Computed values

Q: What does r2SCAN give for La6Pd2Au [Immm]?
A: The lanthanum 5d density of states at the Fermi energy per eV per lanthanum atom is 1.01, the lanthanum 4f density of states at the Fermi energy per eV per lanthanum atom is 0.11, the palladium 4d density of states at the Fermi energy per eV per palladium atom is 0.11 and the gold 5d density of states at the Fermi energy per eV per gold atom is 0.11.